DFT results

When cubic NbAlPb2O6 (Fm-3m) (under +1.2% shear between [001] and [110]) is calculated with r²SCAN, the energy relative to the unstrained cell is 0.625 meV/atom and the shear stress is 1.383 GPa.

When orthorhombic Mn2GeSe4 (Cmmm) (at the lattice parameters of Mn2SnSe4) is calculated with PBEsol, the lowest optical phonon at the zone centre (negative if imaginary) is 66.15 cm⁻¹.

We ran HSE06+D3(BJ) on rhombohedral SnSTe (R-3m) and found that its energy of formation is -0.29 eV per atom.

We ran r²SCAN on tetragonal MgZnCs2I2Br4 (I4/mmm) and found that its density is 4.484 g/cm³, its mean distance to the nearest neighbour is 2.879 Å, its lattice constant a is 7.758 Å, its lattice constant c is 11.43 Å and its mean distance from the Zn site to its 6 nearest neighbours is 2.770 Å.

We ran PET-MAD-S 1.6+D3(BJ) (machine-learned potential) on Au2BrI (P-421m) (-0.5% uniaxial strain along [110]) (remark: without LO-TO splitting) and found that its top optical phonon is 229 cm⁻¹.

When orthorhombic InAgNi4 (Cmmm) is calculated with HSE06 (remark: without LO-TO splitting), the top optical phonon is 222 cm⁻¹.

When In4GaPAs4 (Imm2) (-0.8% uniaxial strain along [010]) is calculated with r²SCAN+SOC, the theoretical band gap is 0.23 eV.

When orthorhombic Cu2AuZr (Pmm2) is calculated with PET-MAD-S 1.6 (machine-learned potential) (remark: doubtful: it relaxed to a cell whose proportions differ from the given one's by over 8%; without LO-TO splitting), the top optical phonon is 188 cm⁻¹.